Q: What does OFR2 give for trigonal Co<sub>2</sub>Ni<sub>7</sub> (P-31m)?
A: The net moment is 0.88 μB/atom.

Task: estimate the TPSS result for Y2CoNi4Si3 (P-4m2) (+2% uniaxial strain along [100], other dimensions held).
Answer: net moment 0.22 μB/atom

Task: estimate the PBEsol+SOC result for hexagonal Mn<sub>3</sub>ZnGe<sub>2</sub> (P6/mmm).
Answer: net moment 0.80 μB/atom

Q: What does HISS give for cubic Nb<sub>7</sub>Co (Im-3m)?
A: The net moment is 0.07 μB/atom.

Task: estimate the GGA-PBEsol result for rhombohedral MgMn<sub>2</sub>SnO<sub>6</sub> (R3).
Answer: net moment 0.80 μB/atom

Q: What does AM05 give for tetragonal La<sub>2</sub>Ni<sub>3</sub>MnSi<sub>4</sub> (P-4m2)?
A: The net moment is 0.25 μB/atom.

Q: What does GGA-PBEsol give for monoclinic IrCo<sub>5</sub> (C2/m)?
A: The net moment is 1.31 μB/atom.

Q: What does HSE give for orthorhombic Nb<sub>2</sub>WCo<sub>5</sub> (Imm2) (fixed Nb<sub>2</sub>WMo<sub>5</sub> cell)?
A: The net moment is 1.18 μB/atom.

Q: What does v2-sregTM give for tetragonal Ti<sub>2</sub>Cu<sub>3</sub> (I4/mmm)?
A: The net moment is 0.22 μB/atom.

Task: estimate the r²SCAN result for orthorhombic MnPd<sub>11</sub> (Immm) (remark: not the ground state).
Answer: net moment 0.67 μB/atom

Task: estimate the r²SCAN result for anti-ThCr2Si2-type Gd<sub>2</sub>BiO<sub>2</sub> (biaxial ε<sub>∥</sub> = +2%, (001) plane).
Answer: net moment 2.80 μB/atom

Task: estimate the r²SCAN result for orthorhombic Cr<sub>3</sub>Pt<sub>13</sub> (Amm2) (remark: not the ground state).
Answer: net moment 0.54 μB/atom

Q: What does HSE12s give for monoclinic BaEu<sub>2</sub>Cu<sub>6</sub>Al<sub>3</sub> (C2/m) (+3.6% equibiaxial strain in (010), other strain components zero)?
A: The net moment is 1.27 μB/atom.

Task: estimate the mBEEF result for tetragonal Mo<sub>4</sub>CrMn<sub>3</sub> (P4/mmm) (+3% equibiaxial strain in (001), other strain components zero) (remark: doubtful).
Answer: net moment 0.58 μB/atom

Q: What does GGA-PBEsol give for Cs2NaFeClF5 (I4mm)?
A: The net moment is 0.50 μB/atom.

Q: What does HLE17 give for Ba3Ni2O6 (I4/mmm) (-2.4% biaxial strain in the (100) plane)?
A: The net moment is 0.18 μB/atom.

Task: estimate the GGA-PBEsol result for rhombohedral Co<sub>2</sub>Pt<sub>3</sub>Cu<sub>2</sub> (R3m) (remark: doubtful).
Answer: net moment 0.07 μB/atom

Task: estimate the MS-B86bl result for Ti3GeO (Pm-3m) (remark: doubtful).
Answer: net moment 0.57 μB/atom

Q: What does GGA-PBEsol give for tetragonal Al<sub>4</sub>Co<sub>5</sub> (I4/mmm) (fixed Fe<sub>4</sub>Co<sub>5</sub> cell)?
A: The net moment is 0.38 μB/atom.

Q: What does PBEsol+U give for orthorhombic CaCuO<sub>2</sub> (Pmmn)?
A: The net moment is 0.25 μB/atom.

Task: estimate the rMS-RPBEl result for Fe5Si2Ge (I4/mmm).
Answer: net moment 0.50 μB/atom

Q: What does AM05 give for cubic BaCrSe<sub>3</sub> (Pm-3m) (fixed BaMoSe<sub>3</sub> cell)?
A: The net moment is 0.51 μB/atom.

Task: estimate the LDA+U result for cubic VS<sub>2</sub> (Pa-3) (parallel spins).
Answer: net moment 1.00 μB/atom

Task: estimate the rVV10 result for tetragonal MnCo<sub>2</sub>Ga<sub>3</sub> (P4/mmm).
Answer: net moment 0.41 μB/atom

Task: estimate the TASK result for monoclinic SrCr<sub>2</sub>O<sub>5</sub> (P2<sub>1</sub>/m).
Answer: net moment 0.00 μB/atom

Task: estimate the GGA-PBEsol result for ZrWCoSi2 (I-4m2) (-1.5% biaxial strain in the (001) plane).
Answer: net moment 0.26 μB/atom

Q: What does WC give for tetragonal MnPd (P4/mmm) (remark: not the ground state)?
A: The net moment is 2.20 μB/atom.

Q: What does optB86b-vdW give for monoclinic Pt<sub>2</sub>Fe<sub>5</sub>Pd<sub>3</sub> (P2/m)?
A: The net moment is 1.59 μB/atom.

Task: estimate the optB88-vdW result for C8H28F6N2O4V2 (P-1) (at 2 GPa) (remark: doubtful: it relaxed to a cell whose proportions differ from the given one's by over 8%).
Answer: net moment 0.04 μB/atom

Q: What does GGA-PBEsol give for HgVC4N4S4 (I-4)?
A: The net moment is 0.07 μB/atom.

Q: What does TM give for tetragonal ZrFeZn<sub>5</sub> (P4/mmm)?
A: The net moment is 0.30 μB/atom.

Task: estimate the r²SCAN result for tetragonal EuHCl (P4/nmm) (+1% uniaxial deformation along [110]).
Answer: net moment 2.33 μB/atom